First-principles data

Ca6In5Sn in Cmmm by r2SCAN → plasma frequency 5.04 eV, rms Fermi velocity 7.93 ×10⁵ m/s, resistivity times mean free path 16.1 ×10⁻¹⁶ Ω m², lowest plasma frequency 5.01 eV, highest plasma frequency 5.07 eV, resistivity times mean free path along best axis 15.5 ×10⁻¹⁶ Ω m²
V$_{3}$Ni$_{2}$Rh$_{3}$ in Immm by r2SCAN → plasma frequency 3.95 eV, rms Fermi velocity 3.21 ×10⁵ m/s, resistivity times mean free path 11.2 ×10⁻¹⁶ Ω m², lowest plasma frequency 2.50 eV, highest plasma frequency 4.61 eV, resistivity times mean free path along best axis 7.74 ×10⁻¹⁶ Ω m²
TaRuB in Pbam by r2SCAN → plasma frequency 2.74 eV, rms Fermi velocity 2.59 ×10⁵ m/s, resistivity times mean free path 18.2 ×10⁻¹⁶ Ω m², lowest plasma frequency 1.43 eV, highest plasma frequency 4.20 eV, resistivity times mean free path along best axis 8.26 ×10⁻¹⁶ Ω m²
Ni$_{2}$Cu in I4/mmm by r2SCAN → plasma frequency 4.81 eV, rms Fermi velocity 4.00 ×10⁵ m/s, resistivity times mean free path 9.33 ×10⁻¹⁶ Ω m², lowest plasma frequency 4.11 eV, highest plasma frequency 5.12 eV, resistivity times mean free path along best axis 8.06 ×10⁻¹⁶ Ω m²
LaMnNiP$_{2}$ in I-4m2 by r2SCAN → plasma frequency 3.39 eV, rms Fermi velocity 4.87 ×10⁵ m/s, resistivity times mean free path 22.9 ×10⁻¹⁶ Ω m², lowest plasma frequency 3.21 eV, highest plasma frequency 3.73 eV, resistivity times mean free path along best axis 20.6 ×10⁻¹⁶ Ω m²
Mg$_{2}$Pt$_{9}$Sn in P4/mmm by r2SCAN → plasma frequency 4.24 eV, rms Fermi velocity 3.80 ×10⁵ m/s, resistivity times mean free path 11.3 ×10⁻¹⁶ Ω m², lowest plasma frequency 3.32 eV, highest plasma frequency 4.63 eV, resistivity times mean free path along best axis 9.40 ×10⁻¹⁶ Ω m²
La$_{4}$RhIr$_{2}$ in C2/m by r2SCAN → plasma frequency 3.47 eV, rms Fermi velocity 4.75 ×10⁵ m/s, resistivity times mean free path 20.2 ×10⁻¹⁶ Ω m², lowest plasma frequency 3.30 eV, highest plasma frequency 3.59 eV, resistivity times mean free path along best axis 18.4 ×10⁻¹⁶ Ω m²
YScAu$_{2}$Ga$_{2}$ in P-3m1 by r2SCAN → plasma frequency 4.34 eV, rms Fermi velocity 6.49 ×10⁵ m/s, resistivity times mean free path 18.1 ×10⁻¹⁶ Ω m², lowest plasma frequency 4.18 eV, highest plasma frequency 4.42 eV, resistivity times mean free path along best axis 16.4 ×10⁻¹⁶ Ω m²
Sr$_{6}$Bi$_{2}$NS in Fm-3m by r²SCAN+rVV10 → plasma frequency 2.75 eV, rms Fermi velocity 5.50 ×10⁵ m/s, resistivity times mean free path 37.0 ×10⁻¹⁶ Ω m²
Ta$_{3}$Ni$_{20}$B$_{6}$ in Fm-3m by r2SCAN → plasma frequency 2.45 eV, rms Fermi velocity 1.83 ×10⁵ m/s, resistivity times mean free path 16.6 ×10⁻¹⁶ Ω m²
VFeAu in I4mm by r2SCAN → plasma frequency 4.03 eV, rms Fermi velocity 4.27 ×10⁵ m/s, resistivity times mean free path 14.7 ×10⁻¹⁶ Ω m², lowest plasma frequency 2.76 eV, highest plasma frequency 4.53 eV, resistivity times mean free path along best axis 12.5 ×10⁻¹⁶ Ω m²
AgAu$_{3}$Zn$_{2}$ in Cmmm by r2SCAN → plasma frequency 8.21 eV, rms Fermi velocity 13.1 ×10⁵ m/s, resistivity times mean free path 9.82 ×10⁻¹⁶ Ω m², lowest plasma frequency 7.75 eV, highest plasma frequency 8.55 eV, resistivity times mean free path along best axis 8.85 ×10⁻¹⁶ Ω m²
Sc$_{6}$RuZn$_{5}$ in Cmmm by r2SCAN → plasma frequency 3.45 eV, rms Fermi velocity 3.57 ×10⁵ m/s, resistivity times mean free path 15.8 ×10⁻¹⁶ Ω m², lowest plasma frequency 3.27 eV, highest plasma frequency 3.67 eV, resistivity times mean free path along best axis 13.8 ×10⁻¹⁶ Ω m²
Sc$_{3}$Cu$_{2}$Au in P4/mmm by r2SCAN → plasma frequency 5.08 eV, rms Fermi velocity 5.34 ×10⁵ m/s, resistivity times mean free path 10.7 ×10⁻¹⁶ Ω m², lowest plasma frequency 4.48 eV, highest plasma frequency 5.36 eV, resistivity times mean free path along best axis 9.25 ×10⁻¹⁶ Ω m²
Nb$_{2}$RhPt$_{6}$ in C2/m by r2SCAN → plasma frequency 3.21 eV, rms Fermi velocity 3.42 ×10⁵ m/s, resistivity times mean free path 17.7 ×10⁻¹⁶ Ω m², lowest plasma frequency 2.91 eV, highest plasma frequency 3.46 eV, resistivity times mean free path along best axis 16.3 ×10⁻¹⁶ Ω m²
Nb6RhC4 in Cmcm by r2SCAN → plasma frequency 3.11 eV, rms Fermi velocity 3.52 ×10⁵ m/s, resistivity times mean free path 19.1 ×10⁻¹⁶ Ω m², lowest plasma frequency 2.08 eV, highest plasma frequency 4.30 eV, resistivity times mean free path along best axis 10.6 ×10⁻¹⁶ Ω m²